DFT results

| formula | case | theory | remark | log10 of the rate constant of the forward reaction in s⁻¹ at 200 °C | log10 of the rate constant of the forward reaction in s⁻¹ at 300 °C | log10 of the rate constant of the forward reaction in s⁻¹ at 400 °C |
|---|---|---|---|---|---|---|
| reaction Rh(acac)(cod)* → Rh(acac)* + cod* on Rh(111) precovered with 5.7 NH per nm² | 1.57 nm² cell, acac: acetylacetonate, cod: 1,5-cyclooctadiene | harmonic transition-state theory on optB88-vdW//rev-vdW-DF2 | the same calculation in rev-vdW-DF2 missed its lab check on clean surfaces' barriers; only an estimate, as no saddle converged; may be too fast, as any rise to the separated fragments isn't counted | -5.3 | -1.8 | 0.7 |